Calculated properties

trirutile Cr2O6W, temperature: 300, grain: 50 by r²SCAN -> four-phonon scattering fraction for heat-carrying modes at 300 K from the Boltzmann transport equation with r2SCAN 2.9 %, phonon mean free path at 50% cumulative lattice thermal conductivity at 300 K (BTE, r2SCAN) 156.4 nm